First-principles data

With r2SCAN ΔSCF on r2SCAN+rVV10 geometries, we obtain for an O atom (in C5H7O2; bonded to C, and to Zn of the surface; one of 2 alike) of reacted acetylacetone (enol) (split into C5H7O2 (on Zn) and H (on O)) on hydroxylated w-ZnO(0001) with a bridging OH coverage of 5.6 nm⁻² (at a coverage of 0.92/nm²) (remark: the slab has an unscreened polarization field; the slab's own field lowers the top's lines by roughly 0.2 eV against the substrate's; other products may be lower) a core-level O 1s binding energy (from the vacuum level of the adsorbate-free surface, calibrated to one measured line) of 534.96 eV, a core-level O 1s binding-energy shift (relative to the substrate's own line) of 1.69 eV and an initial-state part of the O 1s shift (relative to the substrate's own line) of 0.82 eV.